DFT results

PBEsol + Kubo-Greenwood predicts that randomly placed Nb atoms on W sites in W (Im-3m) (12.0 per 100 lattice sites, atoms at rest, averaged over directions) (remark: the extrapolation to zero broadening is over 20% unsure; spin-orbit coupling, which is left out, would probably raise it) has a residual resistivity ρ0 of 3.3 μΩ·cm and a residual electrical resistivity normalized by defect concentration of 0.27 μΩ cm per % of sites.
PBEsol + Kubo-Greenwood predicts that randomly placed N atoms on Si sites in TiSi (Pnma) (6.2 per 100 lattice sites, or 12% of the Si sites, atoms at rest, averaged over directions) (remark: may be somewhat high, as the method gives the perfect crystal a resistivity too; the host has few or slow carriers, so it may be off severalfold; many defects may have changed form on relaxing) has a residual resistivity ρ0 of 192 μΩ·cm and a residual electrical resistivity normalized by defect concentration of 31 μΩ cm per % of sites.
LDA + Kubo-Greenwood on PBEsol geometries gives silver atoms randomly occupying rhodium lattice sites in Rh (Fm3̄m) (mean over directions with stationary atoms, 5.8 defects for every 100 sites of the host lattice) a residual resistivity ρ0 of 12.8 μΩ·cm and a residual electrical resistivity normalized by defect concentration of 2.2 μΩ cm per % of sites.
LDA + Kubo-Greenwood on PBEsol geometries predicts that nickel atoms randomly occupying silicon lattice sites in Ni₂Si (Pnma) (12.0 per 100 lattice sites, i.e. 36% of the Si sublattice, ferromagnetic initialization, static lattice, directionally averaged, two-current model) (remark: spin mixing could raise it; a cell changed shape, which a film might not allow) has a residual resistivity ρ0 of 60.2 μΩ·cm and a residual electrical resistivity normalized by defect concentration of 5.0 μΩ cm per % of sites.
PBEsol + Kubo-Greenwood gives aluminum atoms randomly occupying zirconium lattice sites in Zr₃Al (Pm3̄m) (8% of Zr sites, equivalent to 5.8 per 100 total lattice sites, no thermal vibrations, isotropic average) a residual resistivity ρ0 of 116 μΩ·cm and a residual electrical resistivity normalized by defect concentration of 20 μΩ cm per % of sites.
PBEsol + Kubo-Greenwood gives germanium atoms randomly occupying copper lattice sites in Cu (Fm3̄m) (mean over directions with stationary atoms, 5.8 defects for every 100 sites of the host lattice) a residual resistivity ρ0 of 14.3 μΩ·cm and a residual electrical resistivity normalized by defect concentration of 2.5 μΩ cm per % of sites.
LDA + Kubo-Greenwood on PBEsol geometries predicts that nickel atoms randomly occupying aluminum lattice sites in Al (Fm3̄m) (mean over directions with stationary atoms, 2.9 defects for every 100 sites of the host lattice) has a residual resistivity ρ0 of 4.3 μΩ·cm and a residual electrical resistivity normalized by defect concentration of 1.5 μΩ cm per % of sites.
LDA + Kubo-Greenwood on PBEsol geometries gives randomly placed Rh atoms on Co sites in CoSi2 (Fm-3m) (12.1 per 100 lattice sites, or 36% of the Co sites, atoms at rest, averaged over directions) a residual resistivity ρ0 of 36.4 μΩ·cm and a residual electrical resistivity normalized by defect concentration of 3.0 μΩ cm per % of sites.
r2SCAN + Kubo-Greenwood on PBEsol geometries gives iridium atoms randomly occupying molybdenum lattice sites in Mo (Im3̄m) (mean over directions with stationary atoms, 12.0 defects for every 100 sites of the host lattice) a residual resistivity ρ0 of 40.2 μΩ·cm and a residual electrical resistivity normalized by defect concentration of 3.4 μΩ cm per % of sites.